DFT results

LaMg3Zn2 (C2/m), (311) surface, ending in Zn over Zn and La2Mg6 by r2SCAN -> surface energy 0.9 J/m²
Ag2BiTe3 (P21/m) by r2SCAN+rVV10 -> volume 29 Å³ per atom
MoSe4W (P-6m2), Vac_{W}, in the growth that favours it most by r2SCAN+rVV10 with HSE06 band edges -> formation energy with Fermi level at valence band top (charge 0) 3.38 eV, formation energy with Fermi level at valence band top (charge -1) 3.96 eV, formation energy with Fermi level at valence band top (charge -2) 4.98 eV, formation energy with Fermi level at valence band top (charge -3) 6.63 eV
zinc-blende boron arsenide, diffusion of interstitial indium, charge state +1 by HSE06 (remark: In r2SCAN another form that isn't compact lies up to 0.4 eV below the one that the barrier counts from; this method missed its lab check) -> migration barrier (at least along [1 0 0]) 2.50 eV